Computed values

We ran r2SCAN on lead polonide (PbPo) (Fm-3m) and found that its ΔE (zinc blende − this structure) is 222 meV atom⁻¹.

When calcium polonide (CaPo) (Fm-3m) is calculated with r2SCAN, the ΔE (zinc blende − this structure) is 271 meV atom⁻¹.